With PBEsol, we obtain for a neutral Ge-on-Si antisite (site 2 of 2) in Ge3Si3N8 (C2) (28-atom cell, from the pure elements) a formation energy of 2.32 eV.
With PBE, we obtain for a neutral Ti vacancy in TiAlC2 (R-3m) (28-atom cell, from the pure elements) a formation energy of 8.00 eV.